Computed values

r2SCAN meta-GGA run on rhodium tin telluride RhSnTe [P2_1/c], 300 K finished: a-axis lattice thermal conductivity = 11 W/(m K), phonon thermal conductivity along b = 12 W/(m K), lattice thermal conductivity κl in the c direction = 11 W/(m K)
r2SCAN meta-GGA run on HfNH [F-43m], 300 K finished: κ_lat = 37 W/(m K), monoisotopic lattice thermal conductivity = 37 W/(m K), phonon thermal conductivity κph in grains of size 100 nm = 18 W/(m K), phononic thermal diffusivity = 16 mm²/s, constant-volume volumetric heat capacity ρc_v = 2.30 MJ/(m³ K), anharmonic linewidth/frequency (heat-capacity-weighted, %) = 0.89